With rev-vdW-DF2, we obtain for 3R-tungsten disulfide (R3m) (+2% biaxial strain in the (10-10) plane) an E_strained − E_unstrained of 5.914 meV/atom and a half-trace of the in-plane stress tensor (compression negative) of 2.641 GPa. Calculations on Fe2Co3Ni3 (P-4m2) (-1% biaxial strain in the (001) plane) with MEAM (force field) yield an E_strained − E_unstrained of 1.935 meV/atom and a half-trace of the in-plane stress tensor (compression negative) of -2.798 GPa. With MACE-MPA-0+D3(BJ) (machine-learned potential), we obtain for L12 Pd3Sn (Pm-3m) (+1% uniaxial strain along [111], other dimensions held) an E_strained − E_unstrained of 1.326 meV/atom and a uniaxial stress (tension positive) of 2.599 GPa. Calculations on PbCdSeTe (R3m) (+0.8% uniaxial strain along [0001]) with r2SCAN yield an E_strained − E_unstrained of 0.276 meV/atom and a uniaxial stress (tension positive) of 0.391 GPa.